formula, theory, remark, average Born effective charge of Al [e], average Born effective charge of Hf [e], average Born effective charge of La [e], average Born effective charge of O [e], average Born effective charge of Zr [e]
amorphous La70Al15Zr10Hf5 oxide, r2SCAN+rVV10, a learned potential made the glass, 2.67, 4.73, 4.07, -2.52, 4.86